DFT results

Within r2SCAN+rVV10, triclinic La10C4I15 (#2) is found to have a density of 5.38 g cm⁻³, a decomposition energy ΔE_d (compound minus competing phases) of -4 meV atom⁻¹, an atomization energy per atom of 4.76 eV per atom and an electronic density of states at the Fermi level N(E_F) of 0.19 per eV per atom.